Calculated properties

We ran r²SCAN+rVV10 on MoO2Cl2 adsorbed on a full inhibitor layer of acetic acid (bound by AcOH → C2H3O2* + ½ H2; 5.6 per nm²), less one molecule per cell, on clean (100)-oriented TiN surface (1.78 nm² cell) and found that its shortest distance from the molecule's O to the surface's Ti is 2.00 Å, its height of the precursor's Mo above the undisturbed layer's top heavy atom is -1.1 Å and its net Bader charge of the adsorbed molecule is -0.98 e. When the reaction C4H9S* + H2 → BuSH + H* at a full inhibitor layer of butanethiol (bound by BuSH → C4H9S* + ½ H2; 6.1 per nm²) on clean (110) facet of W (1.48 nm² cell) is calculated with rev-vdW-DF2//r²SCAN+rVV10 (remark: r2SCAN+rVV10 missed its lab check on layers' densities and losses), the reaction energy (from the separated reactants to the adsorbed products) is 0.71 eV, the reaction energy (from the separated reactants to the separated products) is 2.11 eV and the desorption energy of the gaseous product is 1.40 eV. When tetrakis(dimethylamido)hafnium adsorbed on a full inhibitor layer of (dimethylamino)trimethylsilane (bound by SiMe3(NMe2) + H* → SiC3H9* + C2H7N; 3.1 per nm²), less one molecule per cell, on HfO2(-111) (monoclinic, hydroxylated, terminal OH 2.3/nm², bridging OH 2.3/nm²) (1.31 nm² cell) is calculated with rev-vdW-DF2//r²SCAN+rVV10 (remark: not checked against measurements; the reference layer relaxed to a lower form), the molecular adsorption energy (negative if bound) is -0.57 eV. When MoCl5 adsorbed on a full inhibitor layer of pyridine (bound by pyridine → C5H4N* + ½ H2; 5.2 per nm²), less one molecule per cell, on distorted cubic TaN(100), bare (1.54 nm² cell) is calculated with rev-vdW-DF2//r²SCAN+rVV10 (remark: not checked against measurements; its electronic state is in doubt; the adsorbed precursor is ionized, so this holds only at about one per cell; the ideal slab's distortion is peculiar to this cell), the molecular adsorption energy (negative if bound) is -1.95 eV. We ran transition-state theory on r²SCAN+rVV10 on dicarbonyl(cyclopentadienyl)cobalt adsorbed on a full inhibitor layer of acetic acid (bound by AcOH + OH* → C2H3O2* + H2O; 3.4 per nm²), less one molecule per cell, on amorphous SiO2 with 4.1 OH per nm² (1.45 nm² cell, gas at 10 Pa) (remark: not checked against measurements; one patch of a glass that a learned potential made; the slab has a lower form; with estimated vibrations) and found that its log10 of the equilibrium fractional coverage by the intact molecule, ignoring reactions (250 °C) is -7.4. When tris(acetylacetonato)ruthenium adsorbed on a full inhibitor layer of bis(dimethylamino)dimethylsilane (bound by SiMe2(NMe2)2 → SiC6H17N2* + ½ H2; 1.9 per nm²), less one molecule per cell, on clean (0001) facet of Ru (1.57 nm² cell, gas at 10 Pa) is calculated with transition-state theory on r²SCAN+rVV10 (remark: not checked against measurements; it binds more strongly between the inhibitors; rates may be too high at low temperature; with estimated vibrations), the log10 of the equilibrium fractional coverage by the intact molecule, ignoring reactions (250 °C) is -3.8. We ran transition-state theory on rev-vdW-DF2//r²SCAN+rVV10 on the reaction SiMe3(NMe2) → SiMe3* + NMe2* (SiMe3(NMe2) = (dimethylamino)trimethylsilane) on amorphous Ta2O5 with 4.7 OH per nm² (1.27 nm² cell, gas at 10 Pa) (remark: this method missed its lab check on sticking probabilities; one patch of a glass that a learned potential made; the slab has a lower form; with estimated vibrations) and found that its log10 of the rate constant of the reaction from the adsorbed state in s⁻¹ (250 °C) is 5.1. When the reaction Ta(NtBu)(NMe2)3 → C10H26N4Ta* + H* (by C-H scission; Ta(NtBu)(NMe2)3 = (tert-butylimido)tris(dimethylamido)tantalum) at a full inhibitor layer of aniline (bound by aniline → C6H6N* + ½ H2; 5.4 per nm²) on clean (111) facet of Cu (1.48 nm² cell, gas at 10 Pa) is calculated with transition-state theory on r²SCAN+rVV10 (remark: not checked against measurements; a surface atom is drawn up, over an unknown barrier; from a constrained structure, not a true saddle; the final products' energy is unknown; with estimated vibrations), the log10 of the net rate per site in s⁻¹, ignoring competing reactions (150 °C) is -35.7, the log10 of the net rate per site in s⁻¹, ignoring competing reactions (250 °C) is -29.8 and the log10 of the net rate per site in s⁻¹, ignoring competing reactions (350 °C) is -25.8. When the reaction O-H* + SiHCl3 → O-SiHCl2* + HCl on a-Al2O3 with an OH site density of 7.2 sites/nm² (1.11 nm² cell, gas at 10 Pa) is calculated with transition-state theory on HSE06-D3(BJ)//r²SCAN+rVV10 (remark: r2SCAN+rVV10 missed its lab check on sticking probabilities; a lower path may exist; an adduct forms first, over the path's highest saddle; one patch of a glass that a learned potential made; other bonds change too; the slab has a lower form), the log10 of the reaction probability per collision (250 °C) is -0.8. When the reaction [C5H7O2]* + Mo(C6H6)2 → [C5H7O2]Mo(C6H6)* + C6H6 at a full inhibitor layer of acetylacetone (enol) (bound by Hacac + NH2* → C5H7O2* + NH3; 3.4 per nm²), less one molecule per cell, on a-Si3N4 with an areal density of 4.3 per nm² for NH2 and 4.3 per nm² for NH (1.16 nm² cell) is calculated with rev-vdW-DF2//r²SCAN+rVV10 (remark: not checked against measurements; from a constrained structure, not a true saddle; its edge-sharing tetrahedra may be unusually reactive; one patch of a glass that a learned potential made; the slab has a lower form), the activation barrier (from the adsorbed state) is 1.25 eV. When tetrakis(dimethylamido)hafnium adsorbed on a full inhibitor layer of (dimethylamino)trimethylsilane (bound by SiMe3(NMe2) → SiC3H9* + C2H6N*; 1.1 per nm²), less one molecule per cell, on Mo(110) with a (2×1) overlayer of 0.5 ML O in threefold hollow sites (1.82 nm² cell, gas at 10 Pa) is calculated with transition-state theory on optB88-vdW//r²SCAN+rVV10 (remark: not checked against measurements; with estimated vibrations), the log10 of the equilibrium fractional coverage by the intact molecule, ignoring reactions (250 °C) is 0.0. We ran r²SCAN+rVV10 on the reaction O-H* + MoO2Cl2 → O-MoO2Cl* + HCl on GaN(0001) slab in which three of every four top gallium atoms carry OH and the fourth carries H2O (1.05 nm² cell) (remark: other bonds change too; the polar slab has an unscreened field; the slab has a lower form) and found that its length of the new Mo-O bond in the product is 1.84 Å.